Computed values

| Formula | Space group | System | Functional | Remark | Result |
|---|---|---|---|---|---|
| WNb$_{5}$C$_{3}$ | #156 | - | HSE06 | - | mean atomic volume 13.6 Å³/atom |
| Ag$_{2}$RbKO$_{4}$ | #38 | at 2.5 GPa | LAK | - | calculated VBM–CBM gap 1.29 eV |
| Mg$_{2}$CaSb$_{2}$ | #164 | at 8 GPa | PBEsol | without LO-TO splitting | highest-frequency Γ mode without LO–TO splitting 285 cm⁻¹ |
| beta-TiAl$_{2}$O$_{5}$ | #63 | +0.75% (100) biaxial strain | r2SCAN | - | mean atomic volume 10.2 Å³/atom |